{"compound": "amorphous SiO2 with 4.1 OH per nm²", "system": "F atom (in C2F3O2; bonded to C; one of 3 alike) of the adsorbed product of the step OH* + CF3COOH → O2CCF3* + H2O, coverage 0.69 per nm²", "method": "r2SCAN on r2SCAN+rVV10 geometries", "remark": "one small patch, and a learned potential made the glass; the surface is metastable, as it has a lower form; the product may have lower forms", "net Bader charge of the fluorine atom in the ground state [e]": -0.65, "Bader charge on F in the core-hole state, including the charge of the hole [e]": 0.08, "screening electrons gained by the adsorbate with the core hole (Bader count, which overstates charge transfer)": 0.06}
{"compound": "(2×2)-O/Ru(0001) (0.25 ML, hcp hollow)", "system": "F atom (in FN; bonded to N) of reacted NF3 (split into FN (on Ru) and 2 × F (on Ru)), surface concentration Γ = 0.99 nm⁻²", "method": "r2SCAN on r2SCAN+rVV10 geometries", "remark": "other products may be lower", "net Bader charge of the fluorine atom in the ground state [e]": -0.31, "Bader charge on F in the core-hole state, including the charge of the hole [e]": 0.12, "screening electrons gained by the adsorbate with the core hole (Bader count, which overstates charge transfer)": 0.79}
{"compound": "bare (111)-oriented rhodium surface", "system": "F atom (bonded to N; one of 3 alike) of intact adsorbed NF3, surface concentration Γ = 1.01 nm⁻²", "method": "r2SCAN on r2SCAN+rVV10 geometries", "remark": "at best metastable, as a reacted form is lower", "net Bader charge of the fluorine atom in the ground state [e]": -0.29, "Bader charge on F in the core-hole state, including the charge of the hole [e]": 0.11, "screening electrons gained by the adsorbate with the core hole (Bader count, which overstates charge transfer)": 0.79}
{"compound": "bare Si(100), with buckled dimers (p(2×2))", "system": "F atom (in C4F6, which has no bond to the surface; bonded to C; F-C 1.35 Å; one of 4 alike) of reacted octafluorocyclobutane (split into C4F6 (with no bond to the surface) and 2 × F (on Si)), coverage 0.85 per nm²", "method": "r2SCAN on r2SCAN+rVV10 geometries", "remark": "other products may be lower", "net Bader charge of the fluorine atom in the ground state [e]": -0.66, "Bader charge on F in the core-hole state, including the charge of the hole [e]": 0.07, "screening electrons gained by the adsorbate with the core hole (Bader count, which overstates charge transfer)": 0.08, "range of initial-state F 1s core-level shifts among like atoms (max − min) [eV]": 0.41}